formula	case	functional	remark	mean S-Al ICOHP (added S bonded to 3 Al) [eV]	mean S-Al bond order ICOBI (added S bonded to 3 Al)
S adsorbed on clean Al(111), coverage 7.3 nm⁻²	0.83 nm² cell	r²SCAN+rVV10	a rebuilt layer, which a real surface needn't reach; from a provisional projection	-4.65	0.66